Computed values

Compound; Case; Functional; Remark; Result
AlH2(N(CH3)3) adsorbed on Co(0001); -; r2SCAN+rVV10//rev-vdW-DF2; the same calculation in rev-vdW-DF2 missed its lab check; formation energy referenced to solid Al and gas-phase CH4, NH3 and H2 0.37 eV
aqueous conversion of [Pb(C6H5N3)(H2O)4]²⁺ (roughly square pyramidal, singlet, ligand bound by 1 ring N, protonated at ring N) to [Pb(C6H5N3)(H2O)5]²⁺ (octahedral, singlet, ligand bound by 1 ring N, protonated at ring N); "balanced by liquid water; ligand, in any protonation state: benzotriazole"; LC-ωPBE-D3(BJ)/SMD//B3LYP-D4 with no outer waters; not checked against measurements; standard free energy change ΔG° at 25 °C 14.1 kJ/mol